Computed values

intermediate in the aqueous cleavage of the Si-N bond of Si(NH₂)₃-NH₂ (a cluster model of silicon nitride) by HF, no further explicit waters, etchant at 1 mol/L, associative path; at this point: adduct | B3LYP-D4/C-PCM | Si–N distance to the leaving group: 2.047 angstrom | d(Si–F) of the new bond: 1.719 angstrom | bond angle between the newly attached and departing groups: 180 °
the second transition state in the aqueous cleavage of the Si-N bond of Si(NH2)F2-N(SiH3)2 (a cluster model of silicon nitride) by H2PO4⁻, 3 further explicit waters, etchant at 1 mol/L, associative path; at this point: 2 H transfers | B3LYP-D4/C-PCM | Si–N distance to the leaving group: 1.743 angstrom | imaginary frequency magnitude: 963 cm⁻¹
second TS in aqueous-phase acid hydrolysis of the Si-N linkage of the Si(NH₂)₂(OH)-NHSiH₃ silicon nitride cluster by H₃O⁺, 1 further explicit water, etchant at 1 mol/L, associative path; at this point: 2 H transfers | B3LYP-D4/C-PCM | Si–N distance to the leaving group: 1.719 angstrom | imaginary frequency magnitude: 872 cm⁻¹